BaB12H12 [#159], neutral H vacancy (VH), 6c site (0.09, 0.42, 0.82), under H-rich conditions by r2SCAN meta-GGA → energy of formation with atoms fixed at their unrelaxed positions 2.12 eV, ΔM_net 1 μ_B
Hg2CdZnS4 [I-42m], (001) surface, ending in half a plane of Hg over 2 S by r2SCAN meta-GGA → vertical relaxation of surface mercury (negative towards the centre of the slab) -1.18 angstrom